DFT results

formula	space group	method	result	experiment
Tl2BaO4	Pnma	r2SCAN	crystal density 9.35 g/cc; cohesive energy of the solid 3.95 eV/atom	-
Tl2Si(BO3)2	R-3m	r2SCAN	crystal density 6.21 g/cc; E_hull (compound itself excluded from the hull) 130 meV per atom; cohesive energy of the solid 5.62 eV/atom	-
sodium chloride	I4/mcm	r2SCAN	crystal density 1.60 g/cc; E_hull (compound itself excluded from the hull) 74 meV per atom; cohesive energy of the solid 3.21 eV/atom	NaCl (Fm-3m): density = 2.164 g/cm³ (from X-ray lattice constant), cohesive energy = 3.2 eV per atom (single crystal, from experimental ionic cohesive energy, ionization energy and electron affinity)
lithium perchlorate	R-3	r2SCAN+rVV10	crystal density 2.10 g/cc; E_hull (compound itself excluded from the hull) 82 meV per atom; cohesive energy of the solid 3.06 eV/atom	LiClO4 (Pnma): density = 2.42 g/cm³
K6LaSb3	C2/m	r2SCAN+rVV10	crystal density 3.00 g/cc; cohesive energy of the solid 2.48 eV/atom	-
Rb3K7Cd3O8	Cm	r2SCAN	crystal density 3.87 g/cc; cohesive energy of the solid 2.83 eV/atom	-
TlIrTeBr2	C2/m	r2SCAN+rVV10	crystal density 8.26 g/cc; cohesive energy of the solid 3.62 eV/atom	-
germanium difluoride	Cmc21	r2SCAN	crystal density 2.95 g/cc; E_hull (compound itself excluded from the hull) 54 meV per atom; cohesive energy of the solid 4.01 eV/atom	GeF2 (P212121): cohesive energy = 4.19 eV per atom (heats of formation); GeF2 (orthorhombic, P212121): density = 3.64 g/cm³ (298 K)
UW4C4	I4/m	PBE	crystal density 15.37 g/cc; E_hull (compound itself excluded from the hull) 74 meV per atom; cohesive energy of the solid 8.06 eV/atom; total density of states (TDOS) at EF 0.84 per eV per atom	-
LaMnO3	Pnma	r2SCAN+U	crystal density 6.62 g/cc; total density of states (TDOS) at EF 0.09 per eV per atom	density = 6600 kg/m³ (298 K, from lattice constants)
LiV3N4	Pnnm	r2SCAN	crystal density 5.42 g/cc; E_hull (compound itself excluded from the hull) -11 meV per atom; cohesive energy of the solid 5.54 eV/atom; total density of states (TDOS) at EF 0.20 per eV per atom	-
Ba3Pb3V4O16	P1	r2SCAN	crystal density 6.14 g/cc; E_hull (compound itself excluded from the hull) 15 meV per atom; cohesive energy of the solid 5.62 eV/atom	-
MnMoN2	Pbcm	r2SCAN	crystal density 7.39 g/cc; cohesive energy of the solid 5.24 eV/atom	-
Hg2FeWO6	P-1	r2SCAN+U	crystal density 6.20 g/cc; E_hull (compound itself excluded from the hull) 72 meV per atom	-
alpha-lithium aluminum oxide	-	r2SCAN	crystal density 3.43 g/cc; E_hull (compound itself excluded from the hull) -86 meV per atom	density = 3.4 g/cm³ (α, theoretical density)
TiCuGaAs	P4/nmm	r2SCAN+rVV10	crystal density 7.09 g/cc; cohesive energy of the solid 4.14 eV/atom; total density of states (TDOS) at EF 0.619 per eV per atom	-
Ni2AlSi3	Pn-3m	PBE	crystal density 4.65 g/cc; E_hull (compound itself excluded from the hull) -43 meV per atom; cohesive energy of the solid 4.89 eV/atom; total density of states (TDOS) at EF 0.27 per eV per atom	-
BaSr2Sb4	Cmmm	r2SCAN	crystal density 5.19 g/cc; E_hull (compound itself excluded from the hull) 91 meV per atom; cohesive energy of the solid 3.22 eV/atom; total density of states (TDOS) at EF 0.38 per eV per atom	-
Sr3NiCoO5	C2/c	r2SCAN+U	crystal density 5.50 g/cc; E_hull (compound itself excluded from the hull) 41 meV per atom	-
Y2NBr3	C2/m	r2SCAN+D3	crystal density 4.67 g/cc; E_hull (compound itself excluded from the hull) 10 meV per atom	-
PbV3O6(PO4)	P21/c	r2SCAN+U	crystal density 4.62 g/cc; E_hull (compound itself excluded from the hull) 14 meV per atom	-
Fe2CrVO6	R3	r2SCAN	crystal density 5.21 g/cc; cohesive energy of the solid 5.57 eV/atom	-
Y2MgCu2	P4/mbm	r2SCAN	crystal density 5.07 g/cc; E_hull (compound itself excluded from the hull) -13 meV per atom; cohesive energy of the solid 3.78 eV/atom; total density of states (TDOS) at EF 1.07 per eV per atom	-
HfCu	Pm-3m	PBE	crystal density 11.77 g/cc; cohesive energy of the solid 5.06 eV/atom; total density of states (TDOS) at EF 1.11 per eV per atom	-